Crystal	Symmetry	Method	Remark	Result
V$_2$Fe$_3$Ni$_3$	Pmmm	PET-OMat-S (machine-learned potential)	-	wavenumber of the lowest-lying optical phonon at the Brillouin zone centre (negative if imaginary) 162.4 cm⁻¹
Ti$_2$CrIr$_2$NiGa$_2$	P$\bar{4}$m2	DFT-LDA	-	wavenumber of the lowest-lying optical phonon at the Brillouin zone centre (negative if imaginary) 93.63 cm⁻¹
AgSc$_3$As$_2$Te$_2$	P$\bar{4}$m2	PET-MAD-S 1.6 (machine-learned potential)	-	wavenumber of the lowest-lying optical phonon at the Brillouin zone centre (negative if imaginary) 15.56 cm⁻¹
Al$_{13}$C$_2$	R$\bar{3}$m	PET-MAD-S 1.6 (machine-learned potential)	-	wavenumber of the lowest-lying optical phonon at the Brillouin zone centre (negative if imaginary) 81.17 cm⁻¹
ScLaAl$_2$O$_6$	P$\bar{3}$m1	GGA-PBEsol	-	wavenumber of the lowest-lying optical phonon at the Brillouin zone centre (negative if imaginary) 107.2 cm⁻¹; average ε$_∞$ 4.223; polarization-averaged long-wavelength refractive index 2.055; linear birefringence (e-ray index minus o-ray index) -0.048
CoPt$_2$Ni$_9$	P4/mmm	MACE-MPA-0 (machine-learned potential)	-	wavenumber of the lowest-lying optical phonon at the Brillouin zone centre (negative if imaginary) 83.62 cm⁻¹
AlW$_5$	C2/m	HSE12s	-	wavenumber of the lowest-lying optical phonon at the Brillouin zone centre (negative if imaginary) 128.0 cm⁻¹
C10H16N2O2	P-1	rVV10	-	wavenumber of the lowest-lying optical phonon at the Brillouin zone centre (negative if imaginary) 71.18 cm⁻¹
TiAg$_6$Al$_6$	Immm	EAM (force field)	-	wavenumber of the lowest-lying optical phonon at the Brillouin zone centre (negative if imaginary) -43.87 cm⁻¹
MgNa$_2$SnTe$_4$	I$\bar{4}$	HSE	doubtful: it relaxed to a cell whose proportions differ from the given one's by over 8%	wavenumber of the lowest-lying optical phonon at the Brillouin zone centre (negative if imaginary) 34.32 cm⁻¹
PbHgZn$_2$Te$_4$	P3m1	PET-MAD-S 1.6 (machine-learned potential)	-	wavenumber of the lowest-lying optical phonon at the Brillouin zone centre (negative if imaginary) 17.03 cm⁻¹
Sc$_2$In$_2$GaN$_5$	R$\bar{3}$m	PET-OMat-S (machine-learned potential)	-	wavenumber of the lowest-lying optical phonon at the Brillouin zone centre (negative if imaginary) 63.36 cm⁻¹
NaCd$_2$InS$_4$	I$\bar{4}$2m	PET-MAD-S 1.6+D3(BJ) (machine-learned potential)	-	wavenumber of the lowest-lying optical phonon at the Brillouin zone centre (negative if imaginary) 60.60 cm⁻¹
CrMn$_2$Pt	Fm$\bar{3}$m	GGA-PBEsol	doubtful	wavenumber of the lowest-lying optical phonon at the Brillouin zone centre (negative if imaginary) 190.9 cm⁻¹
MgPtSn	F$\bar{4}$3m	MACE-MPA-0 (machine-learned potential)	-	wavenumber of the lowest-lying optical phonon at the Brillouin zone centre (negative if imaginary) 130.7 cm⁻¹
Ni$_5$Co$_2$SiGe$_3$	P3m1	MACE-MPA-0 (machine-learned potential)	-	wavenumber of the lowest-lying optical phonon at the Brillouin zone centre (negative if imaginary) 46.39 cm⁻¹